Calculated properties

## Y4AuZn (P4/mmm)
AM05 results
electronic DOS in a window of about ±0.2 eV centered on the Fermi energy: 1.407 states/eV per atom

## Rb3CoH6 (Fm-3m)
mBEEF results
theoretical smallest valence-to-conduction band gap at the same k-point: 2.963 eV

## RbLaO2 (R-3m, rhombohedral)
DFT-PBEsol results
remark: without LO-TO splitting
highest-frequency Γ mode without LO–TO splitting: 412 cm⁻¹

## PbGe2SeTe2 (I4/mmm, tetragonal)
DFT (LDA) results
theoretical band-gap energy: 0.43 eV